Simulation summary

| compound | space group | case | theory | volume [Å3/atom] |
|---|---|---|---|---|
| NiGaGe | P4/nmm | - | DFT (r2SCAN) | 14.4 |
| ordered AlAs₀.₇₅Sb₀.₂₅ | Pmm2 | external pressure of 3 GPa | PET-OMAD-S+D3(BJ) (machine-learned potential) | 22.7 |